DFT results

With r2SCAN on r2SCAN+rVV10 geometries, we obtain for a surface Al atom (bonded to 3 O, and to Cl of the adsorbate; 0.1 Å below the adsorbate-free surface's top heavy atom) beside reacted SiMe3Cl (split into C3H9Si (on O) and Cl (on Al)) on clean amorphous Al₂O₃ (0.90 nm⁻² coverage) (remark: one small patch, and a learned potential made the glass; other products may be lower) a Bader effective charge of aluminum in the ground state of 2.46 e and a QTAIM charge of Al in the presence of the core hole, including the hole's charge of 2.86 e.
Calculations on a surface Al atom (bonded to 3 N, and to Cl of the adsorbate; 1.5 Å below the adsorbate-free surface's top heavy atom) beside reacted SiH2Cl2 (split into ClFH2Si (with F from the slab, with no bond to the surface) and Cl (on Al)) on AlN(10-10), with one F on each top Al and one H on each top N (1.08 nm⁻² coverage) with r2SCAN on r2SCAN+rVV10 geometries (remark: other products may be lower) yield a Bader effective charge of aluminum in the ground state of 2.40 e and a QTAIM charge of Al in the presence of the core hole, including the hole's charge of 2.67 e.